When BH overlayer on Rh(100) (slab cell with a surface area of 1.16 nm²) is calculated with rev-vdW-DF2, the work function (7.7 per nm²) is 5.56 eV, the mean Bader charge per adsorbate (7.7 per nm²) is 0.13 e, the work function (10.3 per nm²) is 5.72 eV, the mean Bader charge per adsorbate (10.3 per nm²) is 0.16 e, the work function (13.8 per nm²) is 6.11 eV and the mean Bader charge per adsorbate (13.8 per nm²) is 0.18 e.